DFT results

Ru, (111)-oriented film, thickness ~11 Å, Co replacing the outermost Ru atoms | DFT-PBEsol | density of states within about 0.2 eV of the Fermi energy 1.178 states/eV per atom | DOS spin polarization near E$_F$ -16.17 % | largest on-site spin moment 1.688 μ_B
Y, (0001) film, about 11 Å thick, with La for the outermost Y | DFT-PBE | density of states within about 0.2 eV of the Fermi energy 1.746 states/eV per atom
hexagonal Nb$_2$Al (P6$_3$/mmc), (11-20) surface plane, slab thickness = 9.3 Å | DFT-PBE | density of states within about 0.2 eV of the Fermi energy 1.010 states/eV per atom
PtNiGeSi (Pmn21) | PW91 | density of states within about 0.2 eV of the Fermi energy 0.290 states/eV per atom